Simulation summary

PBEsol ΔSCF on r2SCAN+rVV10 geometries predicts that a surface O atom (bonded to H and Si, and to Al of the adsorbate; donating an H bond to O; 1.5 Å below the adsorbate-free surface's top heavy atom) beside intact adsorbed Al(NMe2)3 on a-SiO₂ with OH coverage of 4.1 nm⁻² (coverage 0.69 × 10¹⁴ cm⁻²) (remark: its lab check passed, but had no case like this; one small patch, and a learned potential made the glass; the surface is metastable, as it has a lower form; at best metastable, as a reacted form is lower) has a core-level O 1s binding energy (from the vacuum level of the adsorbate-free surface, calibrated to one measured line) of 539.06 eV and a core-level O 1s binding-energy shift (relative to the substrate's own line) of 0.90 eV.
HSE06 ΔSCF on r2SCAN+rVV10 geometries predicts that a surface O atom (bonded to H and 2 Hf, and to Hf of the adsorbate; 0.5 Å below the adsorbate-free surface's top heavy atom) beside reacted HfI4 (split into HfI3 (on Hf and O) and I (on Hf)) on hydroxylated (-111) face of monoclinic-phase HfO₂ bearing 2.3 terminal and 2.3 bridging OH groups per square nanometer (coverage 0.76 × 10¹⁴ cm⁻²) (remark: its lab check passed, but had no case like this; other products may be lower) has a core-level O 1s binding energy (from the vacuum level of the adsorbate-free surface, calibrated to one measured line) of 537.45 eV and a core-level O 1s binding-energy shift (relative to the substrate's own line) of 2.25 eV.